Q: What does r²SCAN give for PtCu6In (P-6m2)?
A: The formation energy is -0.07 eV atom⁻¹.

Q: What does HSE06 give for ZnPbTi4N2 (P-6m2) (remark: doubtful: it includes the strain energy of another functional's geometry)?
A: The formation energy is -1.01 eV atom⁻¹.